DFT results

Compound & Case & Functional & Remark & Activation barrier with respect to the separately adsorbed reactants [eV] \\
\hline
CH$_{3}$C(CH)CH$_{2}$ + O → CH$_{2}$C(CH)CH$_{2}$ + OH reaction with all species adsorbed on Ru(10$\bar{1}$5) & - & r2SCAN+rVV10//rev-vdW-DF2 & the same calculation in rev-vdW-DF2 missed its lab check & 1.50 \\
Langmuir–Hinshelwood step acac(ad) + O(ad) → CH$_{3}$C(O)CC(CH$_{3}$)O(ad) + OH(ad) on Ir(111) & acac: acetylacetonate & RPBE//rev-vdW-DF2 & - & 0.64 \\
the reaction acac* + O* → CH3C(O)CHC(CH2)O* + OH* on Rh(111) & acac: acetylacetonate & optB88-vdW//rev-vdW-DF2 & the same calculation in rev-vdW-DF2 missed its lab check & 1.17 \\
the reaction MoO2Cl2* + H* → MoO2Cl* + HCl* on Mo(111) & - & r2SCAN+rVV10//rev-vdW-DF2 & the same calculation in rev-vdW-DF2 missed its lab check; probably too high; only an estimate, as no saddle converged; a reactant or product has no intact minimum & 2.88 \\